First-principles data

1. monoclinic Ga4Ti7O20 (C2/m): DFT-r2SCAN bulk elastic modulus 197 GPa
2. orthorhombic BaTiO3(100)/cubic RbI(100) interface: r2SCAN+rVV10 with HSE06 band edges barrier height for holes going from BaTiO3 to RbI -1.34 eV, barrier height for electrons going from RbI to BaTiO3 -2.43 eV
3. orthorhombic Ru5Si3(100)/hexagonal AlN(10-10) interface: r2SCAN+rVV10 (remark: this method failed a lab check: work of separation) interfacial work of separation 2.78 J/m2
4. Fm-3m LiBr(100) on P-4m2 Si3Ge(110) [diamond structure (100)]: r2SCAN+rVV10 interfacial work of separation 0.389 J/m2, shortest interfacial contact distance 2.84 Å, interfacial dipole energy -0.00387 eV
5. cubic ScAs(100)/hexagonal ZnO(11-20) interface: r2SCAN+rVV10 shortest interfacial contact distance 2.08 Å, interfacial dipole energy -0.232 eV
6. cubic Pd(111)/orthorhombic PbO(100) interface: r2SCAN+rVV10 (remark: this method failed a lab check: work of separation) interfacial work of separation 1.29 J/m2
7. cubic NaF(100)/orthorhombic Ca2SnO4(010) interface, coincidence cell 2: r2SCAN+rVV10 interfacial work of separation 1.05 J/m2, shortest interfacial contact distance 2.09 Å, interfacial dipole energy -1.76 eV
8. monoclinic WO3 (P21/c): DFT-r2SCAN ΔHf -2.31 eV atom⁻¹; vs experiment: WO3 (yellow, P21/c): formation enthalpy = -840 kJ/mol (298 K)
9. orthorhombic Cd3TeS2 (Fdd2): HSE06 with spin-orbit coupling where it matters, at 300 K hole density-of-states effective mass (HSE06) 0.77 m_e
10. cubic BaSnO3(110)/cubic BeSe(110) interface: r2SCAN+rVV10 with HSE06 band edges barrier height for holes going from BaSnO3 to BeSe -2.37 eV, barrier height for electrons going from BeSe to BaSnO3 -3.13 eV
11. cubic CdSe(110)/monoclinic BaBiO3(10-1) interface: r2SCAN+rVV10 with HSE06 band edges barrier height for holes going from CdSe to BaBiO3 -0.663 eV, barrier height for electrons going from BaBiO3 to CdSe 0.139 eV
12. single-layer MoTe2 contacted by Tl(0001): r2SCAN+rVV10 with HSE06 band edges (remark: this method failed a lab check: a barrier's change between two contacts, against spectra) electron barrier height 0.404 eV, hole barrier height 0.972 eV